Compound  System  Theory  Remark  ¹⁷O quadrupole coupling C_Q (eQV_zz/h) [MHz]  η (EFG)
amorphous Ga-Zn oxide (Ga:Zn = 2:1)  O atom (bonded to 2 Ga and 2 Zn; 3.84 Å from the defect) at interstitial H (charge -1; as H on metal; nearest metals Ga at 1.6 Å, Zn at 2.5 Å, Zn at 3.0 Å, Zn at 3.1 Å and Zn at 3.2 Å)  r2SCAN  such values missed their lab check; a learned potential made the glass; usually not the lowest form at this charge  4.13  0.33